{"formula": "orthorhombic ordered Mg0.5Zn0.5Se", "sg": "No. 31", "xc": "r²SCAN + SOC", "valence-band split-off energy [eV]": 0.37, "valence-band spin-splitting energy [meV]": 0.00, "valence-band linear Rashba/Dresselhaus spin-splitting coefficient [eV Å]": 0.12, "spin splitting ΔCB [meV]": 0.00}
{"formula": "trigonal RaSe3Sr2", "sg": "No. 164", "xc": "r²SCAN + SOC", "valence-band split-off energy [eV]": 0.44, "valence-band spin-splitting energy [meV]": 0.00, "valence-band linear Rashba/Dresselhaus spin-splitting coefficient [eV Å]": 0.00, "spin splitting ΔCB [meV]": 0.00, "coefficient α of the linear-in-k spin splitting in the conduction band [eV Å]": 0.00}
{"formula": "Ag2InAlSe4", "sg": "I-4", "xc": "r²SCAN + SOC", "valence-band split-off energy [eV]": 0.20, "valence-band spin-splitting energy [meV]": 27, "valence-band linear Rashba/Dresselhaus spin-splitting coefficient [eV Å]": 0.30, "spin splitting ΔCB [meV]": 0.00}
{"formula": "cubic Ag3Te4TiTl", "sg": "No. 215", "xc": "r²SCAN + SOC", "valence-band split-off energy [eV]": 0.25, "valence-band spin-splitting energy [meV]": 4, "spin splitting ΔCB [meV]": 130, "coefficient α of the linear-in-k spin splitting in the conduction band [eV Å]": 0.55}
{"formula": "trigonal InSe3Y", "sg": "No. 156", "xc": "r²SCAN + SOC", "valence-band split-off energy [eV]": 0.37, "valence-band spin-splitting energy [meV]": 0.00, "spin splitting ΔCB [meV]": 9, "coefficient α of the linear-in-k spin splitting in the conduction band [eV Å]": 0.38}
{"formula": "zhangpeishanite (BaClF)", "xc": "r²SCAN + SOC", "valence-band split-off energy [eV]": 0.18, "valence-band spin-splitting energy [meV]": 0.00, "valence-band linear Rashba/Dresselhaus spin-splitting coefficient [eV Å]": 0.00, "spin splitting ΔCB [meV]": 0.00, "coefficient α of the linear-in-k spin splitting in the conduction band [eV Å]": 0.00}
{"formula": "Li2CaHfSe4", "sg": "P2/m", "xc": "r²SCAN + SOC", "valence-band split-off energy [eV]": 0.42, "valence-band spin-splitting energy [meV]": 0.00, "valence-band linear Rashba/Dresselhaus spin-splitting coefficient [eV Å]": 0.00, "spin splitting ΔCB [meV]": 0.00, "coefficient α of the linear-in-k spin splitting in the conduction band [eV Å]": 0.00}
{"formula": "KBaRhH6", "sg": "F-43m", "xc": "r²SCAN + SOC", "valence-band split-off energy [eV]": 0.19, "valence-band spin-splitting energy [meV]": 0.00, "spin splitting ΔCB [meV]": 0.00}
{"formula": "triclinic ordered CuIn0.75Al0.25Se2", "sg": "No. 1", "xc": "r²SCAN + SOC", "valence-band split-off energy [eV]": 0.12, "valence-band spin-splitting energy [meV]": 0.00, "valence-band linear Rashba/Dresselhaus spin-splitting coefficient [eV Å]": 0.08, "spin splitting ΔCB [meV]": 0.00, "coefficient α of the linear-in-k spin splitting in the conduction band [eV Å]": 0.11}
{"formula": "rhombohedral KLaS2", "sg": "No. 166", "xc": "r²SCAN + SOC", "valence-band split-off energy [eV]": 0.11, "valence-band spin-splitting energy [meV]": 0.00, "valence-band linear Rashba/Dresselhaus spin-splitting coefficient [eV Å]": 0.00, "spin splitting ΔCB [meV]": 0.00, "coefficient α of the linear-in-k spin splitting in the conduction band [eV Å]": 0.00}
{"formula": "tetragonal ordered CaSe0.5S0.5", "sg": "No. 129", "xc": "r²SCAN + SOC", "valence-band split-off energy [eV]": 0.30, "valence-band spin-splitting energy [meV]": 0.00, "valence-band linear Rashba/Dresselhaus spin-splitting coefficient [eV Å]": 0.00, "spin splitting ΔCB [meV]": 0.00, "coefficient α of the linear-in-k spin splitting in the conduction band [eV Å]": 0.00}
{"formula": "Cs3Y2ScSe6", "sg": "C2/m", "xc": "r²SCAN + SOC", "valence-band split-off energy [eV]": 0.41, "valence-band spin-splitting energy [meV]": 0.00, "valence-band linear Rashba/Dresselhaus spin-splitting coefficient [eV Å]": 0.00, "spin splitting ΔCB [meV]": 0.00, "coefficient α of the linear-in-k spin splitting in the conduction band [eV Å]": 0.00}
{"formula": "TiIrBi", "sg": "F-43m", "xc": "r²SCAN + SOC", "valence-band split-off energy [eV]": 0.54, "valence-band spin-splitting energy [meV]": 0.00, "spin splitting ΔCB [meV]": 0.00}
{"formula": "trigonal CeCl9Cs3Li2", "sg": "No. 164", "xc": "r²SCAN + SOC", "valence-band split-off energy [eV]": 0.079, "valence-band spin-splitting energy [meV]": 0.00, "valence-band linear Rashba/Dresselhaus spin-splitting coefficient [eV Å]": 0.00, "spin splitting ΔCB [meV]": 0.00, "coefficient α of the linear-in-k spin splitting in the conduction band [eV Å]": 0.00}
{"formula": "cubic Cs2F6IrNa", "sg": "No. 225", "xc": "r²SCAN + SOC", "valence-band split-off energy [eV]": 0.75, "valence-band spin-splitting energy [meV]": 0.00, "valence-band linear Rashba/Dresselhaus spin-splitting coefficient [eV Å]": 0.00, "spin splitting ΔCB [meV]": 0.00, "coefficient α of the linear-in-k spin splitting in the conduction band [eV Å]": 0.00}
{"formula": "rhombohedral ordered Ba0.5Sr0.5O", "sg": "No. 166", "xc": "r²SCAN + SOC", "valence-band split-off energy [eV]": 0.18, "valence-band spin-splitting energy [meV]": 0.00, "valence-band linear Rashba/Dresselhaus spin-splitting coefficient [eV Å]": 0.00, "spin splitting ΔCB [meV]": 0.00, "coefficient α of the linear-in-k spin splitting in the conduction band [eV Å]": 0.00}
{"formula": "triclinic Al2SeTe3Zn", "sg": "No. 1", "xc": "r²SCAN + SOC", "valence-band split-off energy [eV]": 0.72, "valence-band spin-splitting energy [meV]": 0.00, "valence-band linear Rashba/Dresselhaus spin-splitting coefficient [eV Å]": 0.09, "spin splitting ΔCB [meV]": 5, "coefficient α of the linear-in-k spin splitting in the conduction band [eV Å]": 0.28}
{"formula": "cubic perovskite NaNbO3", "xc": "r²SCAN + SOC", "valence-band split-off energy [eV]": 0.019, "valence-band spin-splitting energy [meV]": 0.00, "valence-band linear Rashba/Dresselhaus spin-splitting coefficient [eV Å]": 0.00, "conduction-band spin-orbit splitting ΔSO [eV]": 0.12, "spin splitting ΔCB [meV]": 0.00}
{"formula": "hexagonal F2Sr", "sg": "No. 189", "xc": "r²SCAN + SOC", "valence-band split-off energy [eV]": 0.087, "valence-band spin-splitting energy [meV]": 0.00, "spin splitting ΔCB [meV]": 0.00}
{"formula": "Ba2MgTeO6", "sg": "Fm-3m", "xc": "r²SCAN + SOC", "valence-band split-off energy [eV]": 0.018, "valence-band spin-splitting energy [meV]": 0.00, "valence-band linear Rashba/Dresselhaus spin-splitting coefficient [eV Å]": 0.00, "spin splitting ΔCB [meV]": 0.00, "coefficient α of the linear-in-k spin splitting in the conduction band [eV Å]": 0.00}
{"formula": "Ra2SrS3", "sg": "P-3m1", "xc": "r²SCAN + SOC", "valence-band split-off energy [eV]": 0.20, "valence-band spin-splitting energy [meV]": 0.00, "valence-band linear Rashba/Dresselhaus spin-splitting coefficient [eV Å]": 0.00, "spin splitting ΔCB [meV]": 0.00, "coefficient α of the linear-in-k spin splitting in the conduction band [eV Å]": 0.00}
{"formula": "NaRa4Sb3O12", "sg": "Im-3m", "xc": "r²SCAN + SOC", "valence-band split-off energy [eV]": 0.020, "valence-band spin-splitting energy [meV]": 0.00, "valence-band linear Rashba/Dresselhaus spin-splitting coefficient [eV Å]": 0.00, "spin splitting ΔCB [meV]": 0.00, "coefficient α of the linear-in-k spin splitting in the conduction band [eV Å]": 0.00}
{"formula": "CsKCl2", "sg": "R-3m", "xc": "r²SCAN + SOC", "valence-band split-off energy [eV]": 0.14, "valence-band spin-splitting energy [meV]": 0.00, "valence-band linear Rashba/Dresselhaus spin-splitting coefficient [eV Å]": 0.00, "spin splitting ΔCB [meV]": 0.00, "coefficient α of the linear-in-k spin splitting in the conduction band [eV Å]": 0.00}
{"formula": "monoclinic F5RhSr", "sg": "No. 15", "xc": "r²SCAN + SOC", "valence-band split-off energy [eV]": 0.14, "valence-band spin-splitting energy [meV]": 0.00, "valence-band linear Rashba/Dresselhaus spin-splitting coefficient [eV Å]": 0.00, "spin splitting ΔCB [meV]": 0.00, "coefficient α of the linear-in-k spin splitting in the conduction band [eV Å]": 0.00}